Simulation summary

Compound; System; Functional; Remark; Result
reaction ring-C6* → chain-C6* on Al/Co-terminated CoAl(110); chain-C6: a chain of bare carbon atoms, ring-C6: a ring of bare carbon atoms; RPBE//rev-vdW-DF2; -; activation energy (Ea) relative to the adsorbed reactant state 0.71 eV
reaction Al(N(CH3)2)(CH3)2* → Al(N(CH3)2)(CH3)* + CH3* on Mo(111); -; optB88-vdW//rev-vdW-DF2; "the same calculation in rev-vdW-DF2 missed its lab check; the saddle has no imaginary mode on a rigid slab"; "activation energy (Ea) relative to the adsorbed reactant state 0.50 eV; apparent activation energy relative to the gas-phase reactant -2.94 eV"
splitting of adsorbed SiH2F2 into adsorbed SiH2F and one fluorine adatom on the silicon-terminated (10-11) plane of hexagonal MoSi2; -; RPBE//rev-vdW-DF2; -; "activation energy (Ea) relative to the adsorbed reactant state 1.04 eV; apparent activation energy relative to the gas-phase reactant 1.12 eV"
RhCl(PF3)2(a) → RhCl(PF3)(a) + PF3(a) on the rhodium (111) surface; -; rev-vdW-DF2; "this method missed its lab check; it probably has a faster way to split"; "activation energy (Ea) relative to the adsorbed reactant state 0.13 eV; apparent activation energy relative to the gas-phase reactant -3.20 eV"
the reaction cyclo[C(CC)CCCHCHCH]* → cyclo[CCCCHCHCH]* + C2* on Ru(10-15); -; RPBE//rev-vdW-DF2; -; activation energy (Ea) relative to the adsorbed reactant state 1.32 eV
*SiH2Cl2 → *SiHCl2 + *H over W(110); -; optB88-vdW//rev-vdW-DF2; "the same calculation in rev-vdW-DF2 missed its lab check; it probably has a faster way to split"; "activation energy (Ea) relative to the adsorbed reactant state 0.05 eV; apparent activation energy relative to the gas-phase reactant -2.51 eV"
reaction cyclo[CH(CH2CH3)CH2CH2CH2CH2]* → cyclo[C(CH2CH3)CH2CH2CH2CH2]* + H* on Si-terminated CoSi2(111); -; r2SCAN+rVV10//rev-vdW-DF2; the same calculation in rev-vdW-DF2 missed its lab check; "activation energy (Ea) relative to the adsorbed reactant state 1.11 eV; apparent activation energy relative to the gas-phase reactant 0.56 eV"
the reaction Al(CH3)ClI* → Al(CH3)Cl* + I* on Al/Sc-terminated Al3Sc(111); -; optB88-vdW//rev-vdW-DF2; the same calculation in rev-vdW-DF2 missed its lab check; "activation energy (Ea) relative to the adsorbed reactant state 0.08 eV; apparent activation energy relative to the gas-phase reactant -2.03 eV"
*CH2NH2 decomposition to *CH2 + *NH2 over the Si-terminated (021) facet of ZrSi2 (lattice constants c < a < b); -; optB88-vdW//rev-vdW-DF2; the same calculation in rev-vdW-DF2 missed its lab check; activation energy (Ea) relative to the adsorbed reactant state 1.59 eV
SiCl2CH3(a) → CH3(a) + SiCl2(a) on the iridium (111) surface; -; RPBE//rev-vdW-DF2; -; activation energy (Ea) relative to the adsorbed reactant state 0.78 eV
transfer of CH3 from adsorbed Al(CH3) to the Al/Ir-terminated IrAl(110) surface, leaving Al*; -; optB88-vdW//rev-vdW-DF2; "the same calculation in rev-vdW-DF2 missed its lab check; the barrier may be too low, as DFT didn't follow the whole path"; activation energy (Ea) relative to the adsorbed reactant state 1.64 eV
reaction cyclo[CH2CH2CHCHCH]* → CpH* + H* on Si-terminated MnP-type RhSi(011) (axes b < a < c); -; optB88-vdW//rev-vdW-DF2; the same calculation in rev-vdW-DF2 missed its lab check; activation energy (Ea) relative to the adsorbed reactant state 0.83 eV
the reaction Ta(CH3O)2N* → Ta(CH3O)2* + N* on N-terminated ε-TaN(10-11); -; RPBE//rev-vdW-DF2; -; activation energy (Ea) relative to the adsorbed reactant state 1.36 eV
reaction W((CH3)3CN)2(N(CH3)2)2* → W((CH3)3CN)2(N(CH3)2)* + N(CH3)2* on Si-terminated tetragonal WSi2(112); -; RPBE//rev-vdW-DF2; -; "activation energy (Ea) relative to the adsorbed reactant state 0.60 eV; apparent activation energy relative to the gas-phase reactant 0.52 eV"
elementary step CO2* → CO* + O* on β-Mo2N(001) (Mo/N termination); -; optB88-vdW//rev-vdW-DF2; "the same calculation in rev-vdW-DF2 missed its lab check; the barrier may be too low, as DFT didn't follow the whole path"; "activation energy (Ea) relative to the adsorbed reactant state 0.54 eV; apparent activation energy relative to the gas-phase reactant -1.39 eV"
the reaction Ti(CH3CH(CH3)O)2(NH2)* → Ti(CH3CH(CH3)OH)(CH3CH(CH3)O)(NH)* on N/Ti-terminated TiN(100); -; RPBE//rev-vdW-DF2; -; activation energy (Ea) relative to the adsorbed reactant state 1.53 eV
AlI4_ads → AlI3_ads + I_ads on aluminum-terminated theta-phase CuAl2(001); -; r2SCAN+rVV10//rev-vdW-DF2; "the same calculation in rev-vdW-DF2 missed its lab check; an adsorbate has partly split"; activation energy (Ea) relative to the adsorbed reactant state 0.10 eV
δ-Ni2Si(100) (axes b < a < c), Ni-terminated: cyclo[CH(SiI3)CHCHCHCH]* → cyclo[CH(SiI2)CHCHCHCH]* + I*; -; rev-vdW-DF2; this method missed its lab check; "activation energy (Ea) relative to the adsorbed reactant state 0.05 eV; apparent activation energy relative to the gas-phase reactant -2.68 eV"
elementary step SiCl2N(C(CH3)(NCH3))(CH3)* → SiCl2* + Me-amd* over Si-terminated IrSi(011) in the b < a < c setting; Me-amd: N,N'-dimethylacetamidinate; optB88-vdW//rev-vdW-DF2; the same calculation in rev-vdW-DF2 missed its lab check; activation energy (Ea) relative to the adsorbed reactant state 0.77 eV
reaction Co(CO)* → Co* + CO* on Co/Si-terminated CoSi(100) precovered with 9.4 SiCl per nm²; A = 1.17 nm²; RPBE//rev-vdW-DF2; "the layer rearranges into a higher form than its reference, and a lower one may exist; the barrier may be too high, as the path starts above the reactants' lowest state"; "activation energy (Ea) relative to the adsorbed reactant state 1.32 eV; Ea,rev (from separately adsorbed products) 0.98 eV"
surface decomposition of MoOBr3* to MoBr3* + O* on the Si termination of Mo3Si(110); -; r2SCAN+rVV10//rev-vdW-DF2; the same calculation in rev-vdW-DF2 missed its lab check; activation energy (Ea) relative to the adsorbed reactant state 0.87 eV
the reaction SiH3CH3* → SiH2CH3* + H* on Cu(111); -; r2SCAN+rVV10//rev-vdW-DF2; the same calculation in rev-vdW-DF2 missed its lab check; "activation energy (Ea) relative to the adsorbed reactant state 0.04 eV; apparent activation energy relative to the gas-phase reactant -0.71 eV"
reaction Hf(N(CH3)2)* → Hf(CH3NCH2)* + H* on Hf/N-terminated HfN(100); -; rev-vdW-DF2; "this method missed its lab check; the program warned about an electronic state; the barrier may be too low, as DFT didn't follow the whole path"; activation energy (Ea) relative to the adsorbed reactant state 0.52 eV
the reaction SiH2CH3* → SiHCH3* + H* on Si-terminated TaSi2(10-12); -; RPBE//rev-vdW-DF2; further bonds break past the saddle; activation energy (Ea) relative to the adsorbed reactant state 0.07 eV